DFT results

rock-salt BaS [#225], (110)-oriented surface, slab thickness = 15.7 Å
functional: GGA-PBEsol
mean distance to the nearest neighbour: 3.085 Å
distance between the film's outermost nuclei: 13.20 Å
shortest distance between two atoms: 3.027 Å

LaCu2Si2 [#139], (100)-oriented surface, slab thickness = 8.2 Å
functional: GGA-PBEsol
mean distance to the nearest neighbour: 2.498 Å
distance between the film's outermost nuclei: 6.322 Å
shortest distance between two atoms: 2.325 Å

KNi2Se2 [#139], (100)-oriented surface, slab thickness = 3.9 Å
functional: GGA-PBEsol
mean distance to the nearest neighbour: 2.441 Å
distance between the film's outermost nuclei: 3.032 Å
shortest distance between two atoms: 2.226 Å

ordered ZnS0.75Se0.25 [#156], (11-20)-oriented surface, slab thickness = 7.7 Å
functional: r²SCAN
mean distance to the nearest neighbour: 2.289 Å
distance between the film's outermost nuclei: 6.418 Å
shortest distance between two atoms: 2.239 Å

ordered Hf0.5Ti0.5S2 [#10], free-standing 2D crystal, N = 3 layers
functional: PBE+D3(BJ)
remark: doubtful: the result may have an error that comes from the set-up or the analysis
mean distance to the nearest neighbour: 2.448 Å

Al2NP [#156], (11-20)-oriented surface, slab thickness = 7.0 Å
functional: GGA-PBE
mean distance to the nearest neighbour: 1.971 Å
distance between the film's outermost nuclei: 6.386 Å
shortest distance between two atoms: 1.814 Å

ScBiSb2Te6 [#8], free-standing 2D crystal, N = 2 layers
functional: rVV10
mean distance to the nearest neighbour: 3.001 Å
height between the outermost atoms: 17.85 Å
mean spacing of the layers: 10.38 Å

LiBeAs [#129], (100)-oriented surface, slab thickness = 5.6 Å
functional: GGA-PBE
mean distance to the nearest neighbour: 2.362 Å
distance between the film's outermost nuclei: 4.085 Å
shortest distance between two atoms: 2.186 Å

TaS2 [#166], free-standing 2D crystal, 1L
functional: PBE+D3(BJ)
mean distance to the nearest neighbour: 2.471 Å
height between the outermost atoms: 3.086 Å
lattice constant a: 3.342 Å

ordered GaAs0.2Sb0.8 [#119], (100)-oriented surface, slab thickness = 6.5 Å
functional: GGA-PBE
mean distance to the nearest neighbour: 2.629 Å
distance between the film's outermost nuclei: 4.931 Å
shortest distance between two atoms: 2.486 Å

thortveitite-type Mg2As2O7, (110)-oriented surface, slab thickness = 15.3 Å
functional: r²SCAN
mean distance to the nearest neighbour: 1.749 Å
distance between the film's outermost nuclei: 14.59 Å
shortest distance between two atoms: 1.674 Å

MoAs2 [#12], (100)-oriented surface, slab thickness = 11.8 Å
functional: r²SCAN
mean distance to the nearest neighbour: 2.556 Å
distance between the film's outermost nuclei: 10.17 Å
shortest distance between two atoms: 2.493 Å

ScTlSe2 [#166], (11-20)-oriented surface, slab thickness = 5.8 Å
functional: GGA-PBEsol
mean distance to the nearest neighbour: 2.735 Å
distance between the film's outermost nuclei: 4.324 Å
shortest distance between two atoms: 2.540 Å

Ag3Pd [Pm-3m], (111) surface, 11.8 Å film
functional: GGA-PBE
mean distance to the nearest neighbour: 2.862 Å
distance between the film's outermost nuclei: 9.468 Å
shortest distance between two atoms: 2.826 Å

L12 AgPt3 [#221], (111)-oriented surface, slab thickness = 6.8 Å
functional: GGA-PBEsol
mean distance to the nearest neighbour: 2.751 Å
distance between the film's outermost nuclei: 4.968 Å
shortest distance between two atoms: 2.741 Å

In2TeSe [R3m], sheet, 1 layer
functional: PBE+D3(BJ)
mean distance to the nearest neighbour: 2.747 Å
height between the outermost atoms: 5.485 Å
lattice constant a: 4.156 Å

K4BePAs [#160], (11-20)-oriented surface, slab thickness = 8.5 Å
functional: GGA-PBE
mean distance to the nearest neighbour: 2.699 Å
distance between the film's outermost nuclei: 5.811 Å
shortest distance between two atoms: 1.993 Å

zircon (ZrSiO4), (110)-oriented surface, slab thickness = 9.3 Å
functional: LDA
mean distance to the nearest neighbour: 1.713 Å
distance between the film's outermost nuclei: 8.794 Å
shortest distance between two atoms: 1.622 Å

Li2AgSn [#225], (110)-oriented surface, slab thickness = 6.7 Å
functional: LDA
mean distance to the nearest neighbour: 2.668 Å
distance between the film's outermost nuclei: 4.871 Å
shortest distance between two atoms: 2.546 Å

Pt3Se4Te2 [P3m1], sheet, 2 layers
functional: PBE+D3(BJ)
mean distance to the nearest neighbour: 2.581 Å
height between the outermost atoms: 27.21 Å
mean spacing of the layers: 14.67 Å

Cs2ZrPAs [#71], (100)-oriented surface, slab thickness = 7.8 Å
functional: GGA-PBE
mean distance to the nearest neighbour: 2.942 Å
distance between the film's outermost nuclei: 6.074 Å
shortest distance between two atoms: 2.431 Å

YSb, (001) slab, thickness ~12 Å, Lu replacing the outermost Y atoms
functional: GGA-PBEsol
mean distance to the nearest neighbour: 2.995 Å
height between the outermost atoms: 9.398 Å
distance from a replaced site to the nearest atom of the rest of the film: 2.925 Å

LuScSbBi, (11-20) slab, thickness ~9 Å, P replacing the outermost Bi atoms
functional: GGA-PBE
mean distance to the nearest neighbour: 2.739 Å
height between the outermost atoms: 6.934 Å
distance from a replaced site to the nearest atom of the rest of the film: 2.560 Å

Co2InSb [C2/m], (100) surface, 12.1 Å film
functional: GGA-PBEsol
mean distance to the nearest neighbour: 2.502 Å
distance between the film's outermost nuclei: 10.50 Å
shortest distance between two atoms: 2.451 Å